First-principles data

Mn1 Sb2 Ti4 (space group No. 140) by DFT (r2SCAN) => field gradient Vzz (Ti) 1.65 ×10²¹ V/m², field gradient's asymmetry (Ti) 0.02, quadrupole coupling size (Ti) 9.87 MHz, highest NQR line (Ti) 2.11 MHz, field gradient Vzz (Mn) -1.50 ×10²¹ V/m², field gradient's asymmetry (Mn) 0.00